1. magnesium zinc titanium oxide (MgZnTi₂O₆) (space group No. 146): PBEsol+U excess enthalpy over a mechanical mixture of R3̄ ZnTiO₃ and R3̄ MgTiO₃ -1.599 meV/atom